Task: estimate the r²SCAN+D3(BJ) result for C$_{10}$H$_{18}$Br$_{2}$N$_{4}$S$_{2}$Sn [P$\bar{1}$, triclinic] (+2.4% uniaxial strain along [010]) (remark: doubtful: the cells may differ in a second way, such as a distortion that only some of them made, so their differences needn't come from the stated change).
Answer: calculated smallest direct gap 3.849 eV